First-principles data

## Zn₄Te₃O (space group P4̄3m, No. 215)
PET-OMat-S (machine-learned potential) results
energy of mixing ΔE_mix (reference states: ZnTe and ZnO, both in space group F4̄3m): 172.3 meV per atom